OH-terminated α-cristobalite SiO2(101), 4.9 single SiOH/nm², reaction O-GaEt2* + O3 → O-GaEt(OOOEt)* (oxidant's insertion; following O-H* + GaEt3 → O-GaEt2* + C2H6; the grafted Ga is bonded to one O and one OH of the surface), 1.63 nm² cell by r2SCAN+rVV10 (remark: the saddle covers only a later part of the step) → zero-point vibrational correction to E_a, from the start of the path 0.00 eV, zero-point vibrational energy (ZPVE) correction to the TS energy, relative to the separated reactants -0.04 eV